Calculated properties

Formula	System	Theory	Remark	Result
initially bare 4H-SiC(11-20) after adsorption of 7.5 O per nm²	reaction H2O(g) → O(surface) + H2(g), lateral cell area of 1.07 nm²	r²SCAN+rVV10	this method missed its lab check on metals; a rebuilt layer, which a real surface needn't reach	coverage-averaged reaction energy, 0 → this coverage -1.94 eV
amorphous SiO2 with 2.1 OSiMe3 and 2.1 OH per nm²	surface C atom (bonded to 3 H, and to C of the adsorbate; 1.2 Å above the adsorbate-free surface's top heavy atom) beside reacted benzaldehyde (turned into C8H9O (with CH3 from the slab, on Si)), coverage 0.69 per nm²	r²SCAN+rVV10	one small patch, and a learned potential made the glass; the surface is metastable, as it has a lower form; other products may be lower	C-H bond distance 1.09 Å; C–C bond length to the adsorbate 1.52 Å
otherwise clean Si(001)-2×1, with its top layer of Ge	reaction SiH2Cl* → SiHCl* + H* (decomposition of an adsorbed fragment; the group's H moves to a surface Ge atom that is two bonds from its site) at the two atoms of one dimer (Ge-SiH2Cl and Ge-Cl), 2.36 nm² cell	r²SCAN+rVV10	not checked against measurements; the reference surface relaxed to a lower form	energy of reaction 0.91 eV; energy of reaction to the product, lowest-energy site found -0.31 eV
reaction Co(CH3N(CH2)CH2CH2N(CH3)CH3)* → Co* + CH3N(CH2)CH2CH2N(CH3)CH3* on Al/Co-terminated CoAl(110) precovered with 4.4 AlCl per nm²	simulation cell of 0.91 nm² in the surface plane	rev-vdW-DF2	this method missed its lab check on clean surfaces' barriers; a lower path may have been missed; DFT didn't follow the whole path	energy barrier for the surface reaction from the adsorbed initial state 1.36 eV; Ea,rev (from separately adsorbed products) 1.10 eV
In-Ga-Zn oxide (amorphous, 1:4:1 metal atomic ratio)	O atom (bonded to 1 In and 2 Ga; 3.76 Å from the defect) at an O vacancy holding one H (charge +1; as H on metal; the missing O was bonded to 1 In and 2 Ga; nearest metals Ga at 2.1 Å, In at 2.5 Å, Ga at 2.6 Å, Ga at 3.2 Å and Ga at 3.4 Å)	HSE06 on r²SCAN geometries	such values missed their lab check; a learned potential made the glass	C_Q(¹⁷O) 5.55 MHz
chlorine-terminated Ge(111) surface	reaction GeH4(g) + Cl* → GeH3* + HCl(g) (exchange with a surface group; the two bonds swap partners) at a surface Ge atom, 1.25 nm² slab cell	r²SCAN+rVV10	-	change in zero-point energy on adsorption, before reaction 0.02 eV; ZPE contribution to the overall reaction energy, with reactants and products both at infinite separation -0.01 eV
amorphous In-Ga-Zn oxide (In:Ga:Zn = 2:1:1)	O atom (of a hydroxyl; neighbours Zn at 2.00 Å (which has 4 O), In at 2.26 Å (5 O), In at 2.40 Å (5 O); H at 0.983 Å; 0.98 Å from the defect) at interstitial H (charge +1; as a hydroxyl; nearest metals Zn at 2.6 Å, In at 2.7 Å, In at 3.0 Å, In at 3.0 Å and In at 3.0 Å), 1 eV broadening, energy scale calibrated to ZnO's measured peak	LAK with a full core hole on r²SCAN geometries	such values missed their lab check; a learned potential made the glass; includes a lasting rearrangement of the glass	O K-edge XANES onset energy at σ = 0.25 Mb 533.17 eV; center of gravity of the O K-edge absorption from 528 to 548 eV 539.29 eV; position of the only O K-edge absorption peak 537.0 eV
pristine tantalum (110) substrate	Mo atom (in F4Mo; bonded to 4 F, and to 2 Ta of the surface) of reacted MoF6 (split into F4Mo (on Ta) and 2 × F (on Ta)), at a coverage of 0.81/nm²	PBEsol ΔSCF on r²SCAN+rVV10 geometries	its lab check passed, but had no case like this; its calibration, in a metal, may not carry over; other products may be lower; less sure for a transition metal in a compound	Mo 3d5/2 binding energy (referenced to the Fermi level, calibrated to one measured line) 228.23 eV
amorphous GaZnO_x (Ga/Zn = 1/1)	Zn atom (bonded to 4 O; 3.52 Å from the defect) at an O vacancy holding one H (charge +1; as H on metal; the missing O was bonded to 2 Ga and 1 Zn; nearest metals Ga at 1.8 Å, Ga at 1.9 Å, Zn at 2.6 Å, Zn at 2.9 Å and Ga at 3.3 Å)	LAK on r²SCAN geometries	such values missed their lab check; a learned potential made the glass	⁶⁷Zn quadrupole coupling constant (C_Q) -17.4 MHz
(2×1)-O on Mo(110), 0.5 ML, threefold hollow adsorption	band of the rock of NH2 bonded to two Mo (mixed with the twist of NH2 bonded to two Mo; the lower in wavenumber of 2 such; one mode per cell) at the reacting site after the step NH3 → NH2* + H* (NH3 dissociates at a bond to H), lateral cell size 1.1 nm²	r²SCAN+rVV10	such values missed their lab check in r2SCAN+rVV10; the product may have lower forms	harmonic frequency 663 cm⁻¹; ν̃_harm with H replaced by ²H 483 cm⁻¹
free-standing HfO2 slab (parent phase: polar orthorhombic Pca21, orientation: (001), cation layers: 6)	1 by 2 cell, polar axis c, positive face gains 1 F⁻ and negative face has as many O swapped out for F per 52 Å² cell	HSE06 on r²SCAN+rVV10 geometries	not checked against measurements; includes the effect of the field from its faces' net charge; rough, as the bare film leaves this phase	energy change ΔE on adding charges to the faces of the bare film by uptake of HF and loss of H2O (per pair, negative when favoured) 0.094 eV
In-Ga-Zn oxide (amorphous, 5:1:6 metal atomic ratio)	O atom (bonded to 3 In and 1 Ga; 3.50 Å from the defect) at interstitial H (charge -1; as a hydroxyl; nearest metals Zn at 2.6 Å, In at 2.7 Å, Ga at 2.8 Å, In at 2.9 Å and In at 2.9 Å)	DFT-r2SCAN	not checked against measurements; a learned potential made the glass; it may ionize in a larger cell; metals trap two of the electrons, and in HSE06 such forms are almost never as stable as charge +1; without the cell's charged background, about 0.2 eV higher per unit of positive charge; with the core hole its sign may differ	O 1s binding energy shift in the initial-state approximation, relative to the O mean in the pristine film 0.52 eV; initial-state oxygen 1s core-electron binding energy minus that of the same atom without the defect 0.00 eV